1. reaction Ru(Me-amd)2(CO)2* → Ru(Me-amd)(CO)2* + Me-amd* on Ru(0001) precovered with 7.5 O per nm², 1.59 nm² cell, Me-amd: N,N'-dimethylacetamidinate: r2SCAN+rVV10//rev-vdW-DF2 (remark: the same calculation in rev-vdW-DF2 missed its lab check on clean surfaces' barriers; the barrier may be far too high, as the path may not begin at the reactant's lowest pose; the clean surface was searched harder than the layer; it binds differently on the clean surface) transition-state destabilization relative to the clean surface, both energies referenced to the gas (positive = less stable) 2.69 eV
2. cyclo[C(CH2CH3)CH2CH2CH2CH2]* → cyclo[C(CH2CH3)CH2CH2CH2CH]* + H* on Ir(100): optB88-vdW//rev-vdW-DF2 (remark: not checked against measurements) reaction energy at infinite separation of the adsorbed species -0.70 eV